r2SCAN run on amorphous In-Ga-Zn oxide (In:Ga:Zn = 4:1:1), In atom (bonded to 6 O at 2.10 to 2.58 Å), defect-free, quenched sample 6 (remark: such values missed their lab check, which had only other elements; a learned potential made the glass) finished: ¹¹⁵In quadrupolar coupling constant C_Q = 259 MHz, η (EFG) = 0.82